{"formula": "Fe2Pd3Au", "sg": "P4/mmm", "xc": "r2SCAN", "formation energy from the elements [eV/atom]": -0.13}